According to MACE-MPA-0 (machine-learned potential), ZnGe4O9 (space group C2) has a volume per atom of 12.0 Å3/atom.
According to LDA, SnS2 (space group Fd-3m) (-1.2% uniaxial strain along [001]) has a volume per atom of 22.2 Å3/atom.
At the r2SCAN level, Ca2CdNSb (space group P4/mmm) shows a volume per atom of 21.5 Å3/atom.
At the SOGGA level, YZrInGa (space group F-43m) shows a volume per atom of 21.6 Å3/atom.